{"formula": "short-circuited W(110)/Hf0.5Zr0.5O2(001)/W(110) capacitor with a polar Pca2_1 film", "case": "8 cation planes thick, ordered alloy, bcc W strained to fit the film, abrupt single-domain model, polarization counted from cubic fluorite, with 1/2 O added for each outermost cation at its top interface, polarized away from the top interface, at the interface that the polarization points away from", "xc": "r2SCAN+rVV10", "remark": "not checked against measurements", "areal density of contacts from the film's O to the electrode's W [per nm²]": 25.2, "shortest length of contacts from the film's O to the electrode's W [Å]": 1.97, "mean length of contacts from the film's O to the electrode's W [Å]": 2.14, "areal density of contacts from the film's Hf to the electrode's W [per nm²]": 11.4, "shortest length of contacts from the film's Hf to the electrode's W [Å]": 3.11, "mean length of contacts from the film's Hf to the electrode's W [Å]": 3.54}